Formula & Space group & Theory & Remark & Result \\
\hline
HfPtSi & Imm2 & DFT (r2SCAN) & - & density of states within about 0.2 eV of the Fermi level 0.494 states/eV per atom; energy relative to the F-43m structure 18.82 meV/atom \\
HfNb3Sn2 & Amm2 & optB88-vdW & doubtful: it includes the strain energy of another functional's geometry & energy of formation -0.1 eV/atom \\
Ir3Ni & R-3m & hybrid DFT (HSE06) & - & density of states within about 0.2 eV of the Fermi level 0.590 states/eV per atom; spin polarisation near the Fermi level -3.31 %; largest spin moment on one atom 1.150 μB \\
Ge2SSe2Te & P3m1 & hybrid DFT (HSE06) & - & density of states within about 0.2 eV of the Fermi level 0.259 states/eV per atom \\
RhCu2In & P4/mmm & hybrid DFT (HSE06) & - & theoretical band gap 0.0 eV \\
Sr3Ca2ZnN3Cl3 & Cm & HSE06+BSE & - & binding energy of the lowest direct exciton 0.486 eV; energy of the lowest bright exciton 2.639 eV; refractive index at 589 nm with excitons 2.446 \\
W10AgAu & C2/m & DFT (r2SCAN) & - & energy of formation 0.4 eV/atom \\
CaAgBi & F-43m & DFT-PBEsol & without LO-TO splitting & top optical phonon 170 cm-1 \\